First-principles data

compound & symmetry & system & functional & result \\
\hline
Ge2Si & P2/m & (001) surface, 9.7 Å film, hydrogen-capped & HSE06 & calculated lowest direct bandgap 1.631 eV; surface formation energy with respect to the bulk and H2 molecules 0.231 J/m2 \\
Co3Ti5 & P63/mcm & - & r2SCAN+rVV10 & N(E) within ~0.4 eV of EF 1.050 states/eV per atom \\